stishovite (SiO₂) in P4₂/mnm, tetragonal, (100) slab / r2SCAN / γ_surf 1.3 J/m²; vs lab value: SiO2 (amorphous, fused silica): mean surface energy 0.3 J/m² (approximate, solid-vapour)
Na₂MnGeS₄(213) in I4̄, tetragonal / r2SCAN (remark: perhaps lowered by a distortion) / γ_surf 0.5 J/m²
Sc₂Pt(112) in Pnma, orthorhombic / r2SCAN / γ_surf 1.4 J/m²
Mg2TeO5 in C2/c, (20-1) surface / r2SCAN / γ_surf 1.4 J/m²
Y₃Ni₂Si₂(102) in Pbcm, orthorhombic / r2SCAN / γ_surf 1.4 J/m²
LaSiTe₃(110) in P2₁/c, monoclinic / r²SCAN+rVV10 / γ_surf 0.5 J/m²
ZrSbSe(010) in Immm, orthorhombic / r²SCAN+rVV10 / γ_surf 0.7 J/m²
CaP in P-62m, (11-20) surface / r²SCAN+rVV10 / γ_surf 0.9 J/m²